Computed values

We ran optB88-vdW//r²SCAN+rVV10 on the reaction RuO4 → RuO3* + O* at a full inhibitor layer of benzenethiol (bound by PhSH → C6H5S* + ½ H2; 5.4 per nm²), less one molecule per cell, on bare Cu(111) (1.48 nm² cell) (remark: not checked against measurements; from a constrained structure, not a true saddle; the inhibitors move aside, over an unknown barrier; the top may be a constrained point on the way into the layer) and found that its energy of the transition state with respect to the separated reactants is 0.17 eV and its ΔE_TS, inhibited minus uninhibited surface, each at its best site is 2.06 eV.

We ran optB88-vdW//r²SCAN+rVV10 on the reaction [C5H14NSi]* + Ru(dmpd)2 → dmpd* + [C5H14NSi]Ru(dmpd)* (Ru(dmpd)2 = bis(2,4-dimethylpentadienyl)ruthenium) at a full inhibitor layer of (dimethylamino)trimethylsilane (bound by SiMe3(NMe2) → SiC5H14N* + ½ H2; 1.9 per nm²) on Ru (0001), bare (surface cell area 1.57 nm²) (remark: not checked against measurements; from a constrained structure, not a true saddle) and found that its energy of the transition state with respect to the separated reactants is 2.86 eV and its activation barrier relative to the adsorbed state is 3.49 eV.

We ran rev-vdW-DF2//r²SCAN+rVV10 on the reaction O-[C3H9Si]* + Ru(EtCp)2 → O-Ru(EtCp)* + [C3H9Si]EtCp (Ru(EtCp)2 = bis(ethylcyclopentadienyl)ruthenium) at a full inhibitor layer of hexamethyldisilazane (bound by SiMe3(NHSiMe3) + H* → SiC3H9* + SiC3H11N; 2.8 per nm²) on amorphous SiO2 with 4.1 OH/nm² (surface cell area 1.45 nm²) (remark: not checked against measurements; from a constrained structure, not a true saddle; one patch of a glass that a learned potential made; the slab has a lower form) and found that its energy of the transition state with respect to the separated reactants is 3.64 eV and its activation barrier relative to the adsorbed state is 4.12 eV.

When the reaction O-[C3H9Si]* + MoO2Br2 → O-MoO2Br* + [C3H9Si]Br at a full inhibitor layer of (dimethylamino)trimethylsilane (bound by SiMe3(NMe2) + H* → SiC3H9* + C2H7N; 2.7 per nm²), less one molecule per cell, on amorphous Al2O3 with 7.2 OH per nm² (1.11 nm² cell) is calculated with optB88-vdW//r²SCAN+rVV10 (remark: not checked against measurements; one patch of a glass that a learned potential made; the slab has a lower form), the energy of the transition state with respect to the separated reactants is 0.10 eV, the activation barrier relative to the adsorbed state is 1.57 eV, the ΔE_r for forming the adsorbed products from the non-interacting reactants is -0.93 eV and the ΔE_rxn (separated reactants → separated products) is -0.24 eV.

When the reaction HfCl4 → HfCl3* + Cl* at a full inhibitor layer of dichlorodimethylsilane (bound by SiMe2Cl2 → SiC2H6* + 2 Cl*; 2.0 per nm²), less one molecule per cell, on W (110), bare (surface cell area 1.48 nm²) is calculated with rev-vdW-DF2//r²SCAN+rVV10 (remark: not checked against measurements; from a constrained structure, not a true saddle; the inhibitors move aside, over an unknown barrier), the energy of the transition state with respect to the separated reactants is -2.40 eV, the activation barrier relative to the adsorbed state is 0.21 eV and the ΔE_TS, inhibited minus uninhibited surface, each at its best site is 0.22 eV.

We ran rev-vdW-DF2//r²SCAN+rVV10 on the reaction Ru(tmm)(CO)3 → Ru(tmm)(CO)2* + CO* (Ru(tmm)(CO)3 = tricarbonyl(trimethylenemethane)ruthenium) at a full inhibitor layer of butanal (bound by butanal → C4H7O* + ½ H2; 5.6 per nm²) on TiN (100), bare (surface cell area 1.78 nm²) (remark: not checked against measurements; a higher saddle may lie on the way; from a constrained structure, not a true saddle; the inhibitors move aside, over an unknown barrier) and found that its energy of the transition state with respect to the separated reactants is 2.27 eV and its ΔE_TS, inhibited minus uninhibited surface, each at its best site is 2.57 eV.

We ran rev-vdW-DF2//r²SCAN+rVV10 on the reaction [C6H4N3]* + Ru(tmm)(CO)3 → [C6H4N3]Ru(tmm)(CO)2* + CO (Ru(tmm)(CO)3 = tricarbonyl(trimethylenemethane)ruthenium) at a full inhibitor layer of benzotriazole (bound by benzotriazole + NH2* → C6H4N3* + NH3; 3.4 per nm²) on a-Si3N4 with 4.3 NH2/nm² and 4.3 NH/nm² (surface cell area 1.16 nm²) (remark: not checked against measurements; from a constrained structure, not a true saddle; its edge-sharing tetrahedra may be unusually reactive; one patch of a glass that a learned potential made; the slab has a lower form) and found that its energy of the transition state with respect to the separated reactants is 3.62 eV and its activation barrier relative to the adsorbed state is 4.13 eV.

We ran rev-vdW-DF2//r²SCAN+rVV10 on the reaction O-H* + Ru(EtCp)2 → O-Ru(EtCp)* + EtCpH (Ru(EtCp)2 = bis(ethylcyclopentadienyl)ruthenium) at a full inhibitor layer of aniline (bound by aniline + OH* → C6H6N* + H2O; 3.9 per nm²), less one molecule per cell, on amorphous Ta2O5 with 4.7 OH/nm² (surface cell area 1.27 nm²) (remark: not checked against measurements; from a constrained structure, not a true saddle; one patch of a glass that a learned potential made; the slab has a lower form) and found that its energy of the transition state with respect to the separated reactants is 0.45 eV and its ΔE_TS, inhibited minus uninhibited surface, each at its best site is 0.17 eV.